DFT results

GeSi₃Ti₃W (Pm, No. 6), +1.2% equibiaxial strain in (001)
functional: r2SCAN
electronic DOS in a window of about ±0.2 eV centered on the Fermi energy: 0.497 states/eV per atom
energy relative to the unstrained structure: 3.008 meV per atom
avg. in-plane stress (+ = tension): 2.381 GPa

InN₂Sc (P3̄m1, No. 164)
functional: PET-MAD-S 1.6 (machine-learned potential)
E_form: -1.08 eV atom⁻¹

SnGeC12 (R3m)
functional: r2SCAN
electronic DOS in a window of about ±0.4 eV centered on the Fermi energy: 0.092 states/eV per atom

Zn7S4Se3 (R3m), +1.6% biaxial strain in the (0001) plane
functional: HSE06
computed direct band gap: 2.572 eV

Fe₃Mn (C2/m, No. 12), under 2 GPa
functional: PBE
remark: doubtful
maximum distance from Fe to its first-shell neighbors: 2.524 Å
change in cell volume: -1.536 %

orthorhombic CrVO4 (Cmcm), -0.5% uniaxial strain along [001]
functional: PBE+U
magnetic moment per atom: 0.50 μB per atom

copper gallium disulfide (P3m1, No. 156), -2% equibiaxial strain in (101̄0)
functional: PBE
c lattice constant: 6.104 Å
theoretical density: 4.301 g/cm^3
average nearest-neighbour interatomic distance: 2.251 Å
min. S–1NN distance: 2.213 Å
maximum distance from S to its first-shell neighbors: 2.432 Å
lattice strain perpendicular to the (101̄0) planes: 1.880 %
lab value: unstrained CuGaS2 (chalcopyrite, I-42d): density 4.35 g/cm³

Mo3ReS8 (P-6m2)
functional: LDA
remark: doubtful: it includes the strain energy of another functional's geometry
E_form: -1.02 eV atom⁻¹

Ag2GaAlO4 (C2/m), at 10 GPa
functional: PBEsol
hole effective mass (harmonic mean over directions): 1.104 mₑ

rutile (titania), +1.5% equibiaxial strain in (110)
functional: HSE06
computed direct band gap: 3.392 eV
lab value: unstrained TiO2 (rutile, P42/mnm): smallest direct gap 3.2 eV

InN₄Sc₂Y (I4/mmm, No. 139)
functional: r2SCAN+rVV10
cell volume per atom: 12.6 Å³ per atom

GeSi (P3m1, No. 156), -2% strain applied along the [0001] axis
functional: PBEsol
avg. transverse strain εT: 0.366 %